DFT results

With r2SCAN, we obtain for Mn2Pd5Ge [Pbam] a net magnetization of 0.0 μ_B/atom. With r2SCAN, we obtain for LiCdPuO<sub>5</sub> [C2/c] a net magnetization of 0.0 μ_B/atom.